DFT results

We ran r²SCAN on the F interstitial (F(i)) in tantalum diboride (TaB2) in P6/mmm (most stable position, F coordination: 1 B) (remark: the real crystal is probably full of vacancies, unlike this ideal one) and found that its Bader charge of F is -0.90 e and its Bader volume of F is 7.1 Å³. When B bound to the V vacancy in vanadium disilicide (VSi2) in P6222 (B with 4 Si and 3 V neighbors) is calculated with r²SCAN, the shortest B-Si distance is 1.93 Å, the shortest B-V distance is 2.42 Å, the distance of B from the nearest ideal Si site (an occupied one) is 1.59 Å and the distance of B from the nearest vacated V site is 2.6 Å. We ran optB88-vdW on rev-vdW-DF2 geometries on an ordered monolayer of the phosphonic acid C12H11O3P (R-PO(OH)2 → RPO3H* + H*, R = biphenyl-4-yl, H* on a surface anion) on bare rutile TiO2(110) (2.61 molecules per nm², 1 per cell) (remark: not checked against measurements; sensitive to the slab's thickness) and found that its reaction energy per molecule (from the uncoated surface and the gas, negative if favourable) is -3.54 eV. When an Al atom occupying a Zr lattice site complexed with an Al atom occupying a Zr lattice site (Al(Zr)–Al(Zr)) in HZO (HfZrO4) in Pc (polar orthorhombic phase, Hf and Zr in alternate (001) planes, charge -1, spin 1/2, about C1 symmetry, nucleus: Zr with 7 O at 2.04 to 2.32 Å, 3.55 Å from the atom with the most spin) is calculated with DD-PBE0 on HSE06 geometries (remark: this charge is never the stable one), the quadrupole coupling eQVzz/h of ⁹¹Zr is -21.1 MHz and the net spin on the atom (in its Voronoi cell) is 0.001 electrons. When the band of the symmetric C-H stretch of CH3 bonded to Si (3 modes per cell) at the reacting site after the step S-H* + SiMe3(NMe2) → S-SiMe3* + HNMe2 on sphalerite-type ZnS(110) with a 2:1 mix of molecular and dissociated (SH + H) H2S, totaling one molecule per surface Zn (cell area 1.2 nm²) is calculated with r2SCAN+rVV10 (remark: the product may have lower forms), the mean length of the stretching bonds is 1.094 Å and the Cartesian force constant between the bond's two atoms (along the bond) is 30.1 eV/Å². We ran ωB97M-V/SMD//B3LYP-D4 with no outer waters on aqueous-phase [Fe(C2H8N2)3]3+ (octahedral, doublet, ligand bound by 6 amine N; ligand, in any protonation state: ethylenediamine) and found that its Wiberg bond order from Fe to the ligand's amine N is 0.39. We ran r²SCAN on a Zn atom (bonded to 4 O; to 5 O without the defect; 2.38 Å from the defect) at interstitial H (charge -1; as a hydroxyl; nearest metals Zn at 2.3 Å, Zn at 2.4 Å, Ga at 2.6 Å, Zn at 2.8 Å and Ga at 3.1 Å) in amorphous In-Ga-Zn oxide (In:Ga:Zn = 1:2:1) (remark: such values missed their lab check; a learned potential made the glass; metals trap two of the electrons, and in HSE06 such forms are almost never as stable as charge +1; the sign means little, as η is near 1) and found that its quadrupole coupling C_Q of ⁶⁷Zn is -17.3 MHz and its field-gradient asymmetry η is 0.92. When the aqueous cleavage of the Al-N bond of AlCl2(H2O)-NHAl(OH)2(H2O) (a cluster model of AlN) by acid hydrolysis with H3O⁺ (3 further explicit waters, etchant at 1 mol/L, hydrolysis) is calculated with ωB97M-V/SMD//B3LYP-D4 (remark: this method missed its lab check; includes the metal's uptake of water; the metal may hold too few waters; forms with a further bridge, which can be much lower, were left out), the electronic energy of the reactant complex relative to the separated reactants is -105.8 kJ/mol, the electronic energy of the transition state relative to the separated reactants (Al-N breaks) is -54.3 kJ/mol and the electronic energy of the product complex relative to the separated reactants is -175.8 kJ/mol. When the reaction cyclo[C(O)CCH2CHCCCH2CH2]* + O* → cyclo[C(O)CCHCHCCCH2CH2]* + OH* on Ir(100) is calculated with harmonic transition-state theory on r2SCAN+rVV10//rev-vdW-DF2 (remark: the same calculation in rev-vdW-DF2 missed its lab check on barriers), the log10 of the forward rate constant in s⁻¹ (200 °C, per site at unit coverages) is 0.2, the log10 of the forward rate constant in s⁻¹ (300 °C, per site at unit coverages) is 2.4, the log10 of the forward rate constant in s⁻¹ (400 °C, per site at unit coverages) is 4.0 and the log10 of the backward rate constant in s⁻¹ (300 °C, per site at unit coverages) is 0.2. We ran r2SCAN+rVV10 on the etch step CHF3(g) → CHF2 (on 3 Re) + F (on 1 Re) (CHF3 breaking its C-F bond) on bare rhenium (0001) facet (1.05 nm² surface cell) (remark: not checked against measurements; a lower path may exist) and found that its activation barrier (from the adsorbed state) is 1.48 eV, its transition-state energy (relative to the separated reactants) is 1.21 eV, its reverse barrier is 1.93 eV and its overall barrier (largest rise from any state to a later one) is 1.48 eV. When an O atom (bonded to 1 H at 0.97 Å, 1 Zn at 1.94 Å and 1 In at 2.15 Å; bonded to the added H; 1.8 Å into the amorphous InGaZnO4 from the interface) at Cu on Ga's site with added H (charge -1; 3.7 Å into the amorphous InGaZnO4 from the interface) in a stack of amorphous InGaZnO4 capped with amorphous SiO2 (model no. 2) is calculated with r2SCAN ΔSCF on HSE06 geometries (remark: atoms' shifts narrowly missed their lab check; one small model of the interface; includes a wider rearrangement of the stack; a lower structure may be missing), the core-level O 1s binding-energy shift (relative to the mean line inside the amorphous InGaZnO4 without the defect) is 1.38 eV. We ran GGA-PBEsol on the band of the Si-O stretch of OH bonded to Si (mixed with the bend of OH bonded to Si; motion of the slab's own bonds; the higher in wavenumber of 2 such; one mode per cell) at the reacting site after the step O-SiMe3* + MoO2Cl2 → O-MoO2Cl* + SiMe3Cl (earlier: SiMe3(NMe2) binds at O-H and loses NMe2 as HNMe2) on Q³ α-cristobalite SiO2(101) surface (4.9 SiOH nm⁻²) (cell area 1.6 nm²) (remark: the product may have lower forms) and found that its mean length of the stretching bonds is 1.624 Å. We ran rev-vdW-DF2 on an ordered monolayer of the aminosilane C15H33NSi (O-H* + R-SiMe2(NMe2) → O-SiMe2R* + HNMe2, R = undec-10-enyl) on 4H-SiC(0001), with one OH on each top Si atom (remark: not checked against measurements; on the hexagonally stacked one of this polytype's two terraces; a small difference, which magnifies errors; at one density or more, the reference surface relaxed to a lower form) and found that its reaction energy per added molecule (on going from 2.04 to 2.44 per nm², negative if favourable) is -0.3 eV and its reaction energy per added molecule (on going from 2.44 to 3.05 per nm², negative if favourable) is -1.2 eV. We ran HSE on a Mg atom occupying a Ga lattice site complexed with a Zn atom occupying a Ga lattice site (Mg(Ga)–Zn(Ga)) in gallium nitride (GaN) (charge 0, spin 1, about Cs symmetry, nucleus: Ga with 4 N at 1.91 to 1.96 Å, 3.88 Å from the atom with the most spin, mean of 2 alike) (remark: probably depends on the cell's size; the isotropic part lacks core polarization) and found that its isotropic ⁶⁹Ga hyperfine coupling a is -21.8 MHz and its axial ⁶⁹Ga hyperfine coupling b (A∥ = a + 2b) is 1.09 MHz. When a surface Ti atom (bonded to 8 Si, and to F of the adsorbate; level with the adsorbate-free surface's top heavy atom) beside intact adsorbed SiF2 on bare (001) surface of C54-TiSi2 (adsorbate coverage of 0.64 per nm²) is calculated with r2SCAN ΔSCF on r2SCAN+rVV10 geometries (remark: its lab check passed, but had no case like this; the thin slab distorts; the surface is metastable, as it has a lower form; a bond of the surface opens), the core-level Ti 2p3/2 binding-energy shift (relative to the substrate's own line) is 0.68 eV, the initial-state part of the Ti 2p3/2 shift (relative to the substrate's own line) is 1.08 eV and the final-state (screening) part of the Ti 2p3/2 shift (relative to the substrate's own line) is -0.40 eV. We ran rev-vdW-DF2//r2SCAN+rVV10 on the reaction OH(surface) + 1/2 Br2(g) → Br(surface) + 1/2 O2(g) + 1/2 H2(g) on β-Si3N4(0001) with 6.0 OH per nm² and 6.0 NH per nm², after exchanging 6.0 OH per nm² for Br (1.50 nm² surface cell) (remark: not checked against measurements; the starting surface has a lower form) and found that its mean reaction energy (from zero up to this coverage) is 2.28 eV. We ran transition-state theory on HSE06-D3(BJ)//r2SCAN+rVV10 with a ωB97M-V cluster correction on the etch step (*Ge)SiCl3 + HF(g) → *GeH + SiCl3F(g) (HF breaking the last Si-Ge back bond) on Ge(111) with a single hydrogen atom chemisorbed on each first-layer germanium atom (1.25 nm² surface cell) (remark: r2SCAN+rVV10 missed its lab check on barriers) and found that its log10 of the rate of crossing the barrier in s⁻¹ (from the gas at 1 Torr, per free site, 25 °C) is -26.9, its log10 of the rate of crossing the barrier in s⁻¹ (from the gas at 1 Torr, per free site, 250 °C) is -14.1, its log10 of the rate of crossing the barrier in s⁻¹ (from the gas at 1 Torr, per free site, 600 °C) is -7.3 and its log10 of the rate constant of crossing the barrier in s⁻¹ (from the adsorbed state, 25 °C) is -20.5. We ran r²SCAN on Hf at the Σ19 (116)[1-10] symmetric tilt grain boundary in bcc Mo (substituting on the most compressed Mo site, one solute atom per 0.61 nm²) (remark: this method missed its lab check) and found that its segregation energy from a substitutional site in bulk Mo (negative if bound) is 0.83 eV. We ran RPBE ΔSCF on r2SCAN+rVV10 geometries on a surface Ta atom (bonded to 5 N, and to F of the adsorbate; 0.6 Å below the adsorbate-free surface's top heavy atom; one of 2 alike) beside intact adsorbed BF3 on bare cubic TaN(100), distorted (coverage 0.65 per nm²) (remark: its lab check passed, but had no case like this; the thin slab distorts; the surface is metastable, as it has a lower form; the slab is probably too thin, so it may be 0.4 eV off) and found that its core-level Ta 4f7/2 binding-energy shift (relative to the substrate's own line) is -0.09 eV. We ran r2SCAN-D4//ωB97X-D3(BJ) on the gas-phase reaction GeCl4 + CH3C(O)OH → GeCl3OC(CH3)(O) + HCl (remark: the same calculation in ωB97M-V missed its lab check on activation energies) and found that its activation enthalpy at 298 K (from separated reactants, singlet path) is 44.2 kJ/mol. When an O atom (bonded to 3 Ga; 3.45 Å from the defect) at an O vacancy (charge 0; the missing O was bonded to 3 Ga; nearest metals Ga at 1.5 Å, Ga at 1.6 Å, Ga at 2.3 Å, Ga at 3.4 Å and Ga at 3.4 Å) in amorphous oxide of Ga and Zn in the atomic ratio 5:1 is calculated with r²SCAN (remark: such values missed their lab check; a learned potential made the glass), the quadrupole coupling C_Q of ¹⁷O is 3.42 MHz and the field-gradient asymmetry η is 0.72. When a Sn atom (in Br3Sn; bonded to 3 Br, and to 2 O of the surface) of the adsorbed product of the step O-H* + SnBr4 → O-SnBr3* + HBr on hydroxylated wurtzite ZnO(0001) surface with 5.6 OH per nm² in bridge sites (adsorbate coverage of 0.92 per nm²) is calculated with r2SCAN ΔSCF on r2SCAN+rVV10 geometries (remark: not checked against measurements; the slab has an unscreened polarization field; the product may have lower forms), the initial-state part of the Sn 3d5/2 shift (relative to Sn bonded to 4 Br in gaseous SnBr4) is -3.13 eV. When layered hexagonal GaN co-doped with 25 cat% Mg and 8.33 cat% Mo, held flat (relaxed lattice parameters and positions (zero stress), one Ga32Mg12Mo4N48 SQS, no configurational averaging) is calculated with r2SCAN+rVV10 (remark: an electronic state is unsure), the volume per cation site is 22.81 Å³ and the c/a ratio is 1.343. We ran r²SCAN on a Ga atom (bonded to 5 O; 3.81 Å from the defect) at an O vacancy holding one H (charge -1; as H on metal; the missing O was bonded to 2 In, 1 Ga and 1 Zn; nearest metals Zn at 1.8 Å, Ga at 2.0 Å, In at 2.2 Å, In at 2.6 Å and In at 3.3 Å) in In-Ga-Zn oxide (amorphous, 3:2:1 metal atomic ratio) (remark: not checked against measurements; a learned potential made the glass; it may ionize in a larger cell; metals trap two of the electrons, and in HSE06 such forms are almost never as stable as charge +1; includes a lasting rearrangement of the glass; without the cell's charged background, about 0.2 eV higher per unit of positive charge; with the core hole its sign may differ) and found that its initial-state Ga 1s binding-energy shift (relative to its element's mean in the defect-free film) is -0.13 eV and its initial-state Ga 1s binding-energy shift (relative to the same atom without the defect) is -0.09 eV. When aluminum arsenide (AlAs) in F-43m (uniaxial tension along [111] superimposed on a constant hydrostatic pressure of 8 GPa, other stress components relaxed, stress and strain relative to the hydrostatic state) is calculated with r²SCAN, the true tensile stress (at 15% tensile strain) is 21.1 GPa, the true tensile stress (at 17.5% tensile strain) is 23.1 GPa, the true tensile stress (at 20% tensile strain) is 24.5 GPa, the true tensile stress (at 22.5% tensile strain) is 24.7 GPa and the true tensile stress (at 25% tensile strain) is 24.2 GPa. When the reaction Co(acac)2* → Co(acac)* + acac* on Si-terminated CoSi2(111) precovered with 8.1 H per nm² (1.49 nm² cell, acac: acetylacetonate) is calculated with harmonic transition-state theory on optB88-vdW//rev-vdW-DF2 (remark: the same calculation in rev-vdW-DF2 missed its lab check on clean surfaces' barriers; the layer has a lower arrangement that the search missed; DFT didn't follow the whole path; may be too fast, as any rise to the separated fragments isn't counted), the log10 of the forward rate constant in s⁻¹ (200 °C) is 6.4, the log10 of the forward rate constant in s⁻¹ (300 °C) is 7.8, the log10 of the forward rate constant in s⁻¹ (400 °C) is 8.8 and the log10 of the reaction probability per collision from the gas (300 °C, if the layer doesn't block it) is 0.0. When the band of the O-H stretch of hydrogen-bonded OH bonded to two Hf (2 modes per cell) at the reacting site before the step O-H* + Si2Cl6 → O-Si(SiCl3)Cl2* + HCl (SiCl3 = trichlorosilyl) on hydroxylated monoclinic HfO2(-111), with 2.3 terminal OH and 2.3 bridging OH per nm² (1.3 nm² cell) is calculated with r2SCAN+rVV10 (remark: such values missed their lab check in r2SCAN+rVV10), the harmonic wavenumber (intensity-weighted mean) is 3110 cm-1 and the harmonic wavenumber with D in place of H is 2269 cm-1. We ran RPBE on rescaled r2SCAN geometries on the N interstitial (N(i)) in niobium trialuminide (NbAl3) in I4/mmm (lowest-energy site, N coordinated by 5 Al and 1 Nb, N from NH3 with H2 as by-product) (remark: not checked against measurements) and found that its solution energy (without zero-point energy) is 1.93 eV and its solution energy (with zero-point energy from r2SCAN) is 1.52 eV. We ran harmonic transition-state theory on optB88-vdW//rev-vdW-DF2 on the reaction Rh(EtCp)(cod)* + O* → Rh(EtCp)* + cyclo[CH(O)CH2CH2CHCHCH2CH2CH]* on Rh(100) (cod: 1,5-cyclooctadiene) (remark: the same calculation in rev-vdW-DF2 missed its lab check on barriers; only an estimate, as no saddle converged) and found that its log10 of the backward rate constant in s⁻¹ (300 °C, per site at unit coverages) is -28.0. When the pre-reactive complex for the protonolysis reaction BCl3 + CH3C(O)OH → BCl2OC(CH3)(O) + HCl in the gas phase (total electron spin 0) is calculated with ωB97X-D3(BJ), the entropy at 298 K and 1 bar relative to the separated reactants is -166.9 J/(mol K) and the total Hirshfeld charge on the first reactant's atoms is -0.35 e. When the pre-reactive complex for the protonolysis reaction Pt(CH3O)(CH3)(CO)2 + CH3OH → Pt(CH3O)2(CO)2 + CH4 in the gas phase (total electron spin 0) is calculated with PW6B95-D3(BJ)//ωB97X-D3(BJ) (remark: not checked against measurements), the enthalpy at 298 K relative to the separated reactants is -31.5 kJ/mol. When a Mn atom occupying a Sn lattice site (Mn(Sn)) in rutile tin dioxide (charge 0, spin 3/2, about D2h symmetry) is calculated with r2SCAN on HSE06 geometries, the net spin on all the Mn atoms is 2.91 electrons, the net spin on all the O atoms is 0.06 electrons and the net spin on all the Sn atoms is 0.03 electrons.